First-principles data

scandium cobalt arsenide Sc2CoAs [Amm2], P-on-As substitution (P_As), 1 in 6 / r2SCAN / cell parameter a: 3.863 Å / unit cell dimension b: 3.596 Å / lattice parameter c: 9.890 Å / average distance from the dopant site to its 9 nearest neighbors: 2.652 Å / change in average atomic volume: -0.825 %